Simulation summary

hexagonal Ge (space group No. 187) by r²SCAN -> calculated VBM–CBM gap 0.0 eV
orthorhombic EuScO$_{3}$ (space group No. 62) by r²SCAN -> calculated VBM–CBM gap 0.4 eV
orthorhombic Na$_{8}$LiTe (space group No. 63) by GGA-PBE -> total magnetic moment per atom 0.0 μ_B/atom
monoclinic RbNaB$_{2}$O$_{4}$ (space group No. 11) by r²SCAN+rVV10 -> crystallographic density D$_{x}$ 2.85 g/cm³, formation energy ΔE$_{cp}$ relative to the most competing phases 52 meV per atom, atomisation energy per atom 5.66 eV atom⁻¹